We ran r²SCAN on BaNbS3 (P63/mmc) and found that its absorption of a small sphere in water (400 to 700 nm) is 13 μm²/μm³ and its absorption of a small sphere in water (700 to 1350 nm) is 6.4 μm²/μm³.
We ran r²SCAN on tetragonal Al<sub>2</sub>CuMn (P4/mmm) and found that its absorption of a small sphere in water (400 to 700 nm) is 13 μm²/μm³ and its absorption of a small sphere in water (700 to 1350 nm) is 4.5 μm²/μm³.
When orthorhombic CuNi<sub>2</sub>Ba<sub>2</sub> (Immm) is calculated with r²SCAN, the absorption of a small sphere in water (400 to 700 nm) is 18 μm²/μm³ and the absorption of a small sphere in water (700 to 1350 nm) is 5.7 μm²/μm³.
When orthorhombic Ir<sub>3</sub>Cr<sub>2</sub>V (Cmmm) is calculated with r²SCAN, the absorption of a small sphere in water (400 to 700 nm) is 7.6 μm²/μm³ and the absorption of a small sphere in water (700 to 1350 nm) is 3.1 μm²/μm³.
We ran r²SCAN on monoclinic Rh<sub>4</sub>La<sub>3</sub>Si<sub>2</sub> (C2/m) and found that its absorption of a small sphere in water (400 to 700 nm) is 14 μm²/μm³ and its absorption of a small sphere in water (700 to 1350 nm) is 4.6 μm²/μm³.
We ran r²SCAN on tetragonal Pd<sub>7</sub>Hf (I4/mmm) and found that its absorption of a small sphere in water (400 to 700 nm) is 14 μm²/μm³ and its absorption of a small sphere in water (700 to 1350 nm) is 4.0 μm²/μm³.
We ran r²SCAN on orthorhombic Nb<sub>5</sub>Sc (Cmmm) and found that its absorption of a small sphere in water (400 to 700 nm) is 15 μm²/μm³ and its absorption of a small sphere in water (700 to 1350 nm) is 3.5 μm²/μm³.
When tetragonal Ta<sub>3</sub>Ti (P4/mmm) is calculated with r²SCAN, the absorption of a small sphere in water (400 to 700 nm) is 19 μm²/μm³ and the absorption of a small sphere in water (700 to 1350 nm) is 3.6 μm²/μm³.
We ran r²SCAN on orthorhombic SnRuHf (Pnma) and found that its absorption of a small sphere in water (400 to 700 nm) is 12 μm²/μm³ and its absorption of a small sphere in water (700 to 1350 nm) is 3.7 μm²/μm³.
When beta-Ag<sub>2</sub>Se is calculated with r²SCAN, the absorption of a small sphere in water (400 to 700 nm) is 8.1 μm²/μm³ and the absorption of a small sphere in water (700 to 1350 nm) is 1.9 μm²/μm³.
We ran r²SCAN on Pd14AgSb (P4/mmm) and found that its absorption of a small sphere in water (400 to 700 nm) is 17 μm²/μm³ and its absorption of a small sphere in water (700 to 1350 nm) is 3.6 μm²/μm³.
When orthorhombic GaZnCa<sub>3</sub> (Cmcm) is calculated with r²SCAN, the absorption of a small sphere in water (400 to 700 nm) is 35 μm²/μm³ and the absorption of a small sphere in water (700 to 1350 nm) is 5.7 μm²/μm³.
We ran r²SCAN on tetragonal Zn<sub>4</sub>Ni<sub>5</sub>Ta (P4/mmm) and found that its absorption of a small sphere in water (400 to 700 nm) is 22 μm²/μm³ and its absorption of a small sphere in water (700 to 1350 nm) is 4.9 μm²/μm³.
We ran r²SCAN on Ca2Rh3GaSi4 (P-4m2) and found that its absorption of a small sphere in water (400 to 700 nm) is 25 μm²/μm³ and its absorption of a small sphere in water (700 to 1350 nm) is 4.5 μm²/μm³.
When orthorhombic GaIrB (Cmcm) is calculated with r²SCAN, the absorption of a small sphere in water (400 to 700 nm) is 10 μm²/μm³ and the absorption of a small sphere in water (700 to 1350 nm) is 6.0 μm²/μm³.
When VRh3Zn2 (Cmmm) is calculated with r²SCAN, the absorption of a small sphere in water (400 to 700 nm) is 7.5 μm²/μm³ and the absorption of a small sphere in water (700 to 1350 nm) is 3.1 μm²/μm³.